First-principles data

AuMg4Pd2Rh in R-3m, (11-20) surface plane, 8.9 Å film | HSE06 hybrid DFT | computed band gap: 0.00 eV